{"compound": "(110)-oriented tungsten with 1.2 × 10¹⁴ oxygen atoms/cm² added to its bare surface", "system": "recoil ejection of O from the surface, outermost O atom with 3 O-W bonds to the surface, recoil along the outward surface normal, 0.85 nm² cell, 0 K", "method": "r²SCAN", "mean length of its O-W bonds to the surface (before the kick) [Å]": 2.05, "Bader charge on the kicked O atom before the kick [e]": -1.07, "avg. Bader charge (bonded W neighbors, pre-kick) [e]": 0.27}